DFT results

Ta₂NbW₃ (space group Pm, monoclinic) was studied in r2SCAN+rVV10, where its near-Fermi-level density of states (DOS, window half-width ≈ 0.4 eV) equals 0.667 states/eV per atom. Within PET-MAD-S 1.6 (machine-learned potential), ZrV₂N₃(101̄0) (space group P3̄m1, trigonal) (5.2 Å thick) is found to have a surface energy γ of 2.29 J m-2. Within GFN1-xTB (tight binding), a neutral S-on-W antisite (S_W) (site 1 of 4) in W₄SSe₇ (space group P3m1, trigonal) (supercell size: 36 atoms) is found to have a computed widest DOS gap near the Fermi level E_F of 0.357 eV and a computed energy gap between occupied and unoccupied states of 0.039 eV. Within DFT (PBEsol), CsCrCl₃(010) (space group C2/m, monoclinic) (14.2 Å thick) (remark: not the ground state) is found to have a largest on-site spin moment of 3.349 Bohr magnetons. GaAlNP(112̄0) (space group R3m, rhombohedral) (7.1 Å thick) was studied in DFT (PBE), where its electron affinity χ equals 4.43 eV. Within DFT (PBEsol), the (001) surface plane of galena (PbS) (18.1 Å thick) is found to have an electron affinity χ of 3.54 eV. Measurements on PbS (Fm-3m) find an electron affinity of 4.6 eV (300 K). A freestanding sheet of HfSnS₄ (space group C2/m, monoclinic) (3 layers thick) was studied in DFT-LDA (remark: doubtful: the gap is so narrow that the bands may be crossed or inverted), where its computed band gap equals 0.05 eV. V₂SeS (space group Pmmn, orthorhombic) was studied in SevenNet-0 (machine-learned potential), where its arithmetic mean of the Voigt and Reuss shear moduli equals 45.10 GPa and its polycrystalline Young's modulus (Hill) equals 117.0 GPa. The neutral H interstitial (Hᵢ) in MgNiO₂ (space group R3̄m, rhombohedral) (supercell size: 28 atoms) was studied in r2SCAN meta-GGA, where its total magnetic moment per cell equals 13 Bohr magnetons and its largest on-site spin moment equals 1.643 Bohr magnetons. Within HSE06 hybrid DFT, HfTiCo2Sb2 (space group R3m) is found to have a computed widest DOS gap near the Fermi level E_F of 1.453 eV and a computed energy gap between occupied and unoccupied states of 1.453 eV. In substituting for Mg (In_Mg) in CdI2-type MgBr₂ (doped with 11.1% indium and biaxially strained by -0.5% in the (0001) plane) was studied in PBEsol+D3 (remark: doubtful), where its total magnetic moment per cell equals 0.481 Bohr magnetons and its largest on-site spin moment equals 0.198 Bohr magnetons. NiFe(112̄0) (space group P6̄m2, hexagonal) (4.9 Å thick) was studied in r2SCAN+rVV10, where its E_vac − E_F equals 4.34 eV. A neutral Hf-on-Ti antisite (site 1 of 2) in HfZrTi2O8 (space group P2) (24-atom cell, from the pure elements) was studied in r2SCAN meta-GGA (remark: doubtful), where its formation energy E_f equals -1.04 eV. InGaSe2 (space group R3m) was studied in PBE+D3(BJ), where its computed band gap equals 0.33 eV. CoF₃(101̄0) (space group R3̄c, rhombohedral) (7.4 Å thick) was studied in r2SCAN meta-GGA (remark: not the ground state), where its VBM depth below vacuum equals 8.67 eV. Within DFT-LDA, Cu₂AgTaS₂Te₂ (space group P2, monoclinic) is found to have a harmonic mean of the directional hole effective masses of 0.451 m0 and a mixing energy relative to Cu₃TaS₂Te₂ and Ag₃TaS₂Te₂ in the Cmm2 structure of -11.21 meV per atom.